r²SCAN predicts that Be$_3$Zn$_3$P$_4$ (#25) has a volumetric mass density of 3.64 g cm⁻³, a ΔE vs. competing phases of 41 meV atom⁻¹ and a cohesive energy per atom of 3.20 eV atom⁻¹. r²SCAN predicts that FeSi$_3$ (#2) has a volumetric mass density of 4.17 g cm⁻³, a ΔE vs. competing phases of 120 meV atom⁻¹, a cohesive energy per atom of 4.76 eV atom⁻¹ and a density of states at the Fermi energy of 0.15 per eV per atom. r²SCAN predicts that Mg$_3$IrO$_6$ (#163) has a volumetric mass density of 5.85 g cm⁻³, a ΔE vs. competing phases of 102 meV atom⁻¹ and a cohesive energy per atom of 4.92 eV atom⁻¹. r2SCAN+rVV10 predicts that Y$_2$Co$_2$Se$_5$ (#44) has a volumetric mass density of 5.27 g cm⁻³, a ΔE vs. competing phases of 64 meV atom⁻¹ and a cohesive energy per atom of 4.86 eV atom⁻¹.